DFT results

crystal	case	method	remark	shortest bond from adsorbate Zn to surface C [Å]	largest change in Zn-C bond length on adsorption [Å]	largest change in C-C bond length on adsorption [Å]
ZnEt2 adsorbed on bare diamond(100), with symmetric dimers (2×1)	coverage 0.99 per nm², intact	r2SCAN+rVV10	a lower magnetic state wasn't used; at best metastable, as a reacted form is lower in r2SCAN+rVV10	2.01	0.068	-0.020